DFT results

When a substitutional oxygen impurity at the bromine site in Hg2As3Br (C2/c, no. 15) (growth conditions giving the lowest defect formation energy) is calculated with r²SCAN+rVV10 with HSE06 band edges, the ΔE_f(q = +1) with the Fermi energy at the VBM is 0.79 eV, the ΔE_f(q = 0) with the Fermi energy at the VBM is 2.10 eV and the ΔE_f(q = -1) with the Fermi energy at the VBM is 2.89 eV. When Cr on As's site in As2O5 (P41212) (site 4a at 0.72 0.72 0, in equilibrium with the phases into which the crystal would decompose) is calculated with r²SCAN with HSE06 band edges, the ΔE_f(q = +1) with the Fermi energy at the VBM is -0.48 eV, the ΔE_f(q = 0) with the Fermi energy at the VBM is 1.43 eV and the ΔE_f(q = -1) with the Fermi energy at the VBM is 4.37 eV. We ran r²SCAN with HSE06 band edges on a tin-on-magnesium antisite defect in inverse spinel magnesium orthostannate (Imma, no. 74) (4c site (0.25, 0.25, 0.25), most favorable growth conditions for this defect) (remark: further charges may be stable) and found that its ΔE_f(q = +2) with the Fermi energy at the VBM is -5.29 eV. When a substitutional fluorine impurity at the selenium site in bismuth ruthenium selenide BiRuSe (P2_1/c, no. 14) (growth conditions giving the lowest defect formation energy) is calculated with r²SCAN with HSE06 band edges, the ΔE_f(q = +1) with the Fermi energy at the VBM is 2.15 eV, the ΔE_f(q = 0) with the Fermi energy at the VBM is 3.00 eV and the ΔE_f(q = -1) with the Fermi energy at the VBM is 3.52 eV.